First-principles data

[PBEsol] CoNi3Mn4 [Im-3m]: energy of mixing ΔE_mix (reference states: NiMn and CoMn, both in space group Pm-3m) = 3.900 meV/atom, ν (Hill average) = 0.294, speed of sound (longitudinal, polycrystalline) = 6.048 km s⁻¹, polycrystalline shear wave velocity = 3.266 km s⁻¹, θD from elastic constants = 477.9 K